Within B2GP-PLYP-D3(BJ)//ωB97X-D3(BJ), gaseous TiCl3(StBu) (name: (tert-butanethiolato)trichlorotitanium) (remark: not checked against measurements) is found to have a vertical IP of 9.39 eV, a VEA of 1.89 eV, an adiabatic electron affinity (EA_a) of 2.34 eV and an anion vertical detachment energy of 2.61 eV.

Within B2GP-PLYP-D3(BJ)//ωB97X-D3(BJ), gaseous InF2I (name: difluoroiodoindium) (remark: not checked against measurements) is found to have a vertical IP of 10.64 eV, an IE_ad of 10.14 eV and an adiabatic electron affinity (EA_a) of 2.40 eV.

Within B2GP-PLYP-D3(BJ)//ωB97X-D3(BJ), gaseous NBr3 (name: nitrogen tribromide) is found to have a vertical IP of 9.68 eV.

Within ωB97M-V//ωB97X-D3(BJ), gaseous SnH2Br (name: bromodihydridotin) (remark: not checked against measurements) is found to have a vertical IP of 8.60 eV, an IE_ad of 7.71 eV, a VEA of 1.90 eV, an adiabatic electron affinity (EA_a) of 2.60 eV and an anion vertical detachment energy of 3.07 eV.

Within r2SCAN-D4//ωB97X-D3(BJ), gaseous LaBr2(NH2) (name: amidodibromolanthanum) (remark: not checked against measurements) is found to have a vertical IP of 9.07 eV, an IE_ad of 8.38 eV, a VEA of 1.03 eV, an adiabatic electron affinity (EA_a) of 1.10 eV and an anion vertical detachment energy of 1.18 eV.

Within ωB97M-V//ωB97X-D3(BJ), gaseous SiFClI (name: chlorofluoroiodosilyl radical) (remark: not checked against measurements) is found to have a vertical IP of 8.84 eV, a VEA of 2.07 eV, an adiabatic electron affinity (EA_a) of 3.10 eV and an anion vertical detachment energy of 3.69 eV.

Within B2GP-PLYP-D3(BJ)//ωB97X-D3(BJ), gaseous SbHCl2 (name: dichlorohydridoantimony) (remark: not checked against measurements) is found to have a vertical IP of 10.11 eV, an IP_ad (cation rearranges during geometry optimization) of 9.08 eV, a VEA of 0.22 eV, an adiabatic electron affinity (EA_a) of 1.80 eV and an anion vertical detachment energy of 3.48 eV.

gaseous (CF3)2C=CH2 (name: hexafluoroisobutene) was studied in CCSD(T)//ωB97X-D3(BJ), where its vertical IP equals 12.12 eV, its IE_ad equals 11.58 eV and its adiabatic electron affinity (EA_a) equals 0.27 eV.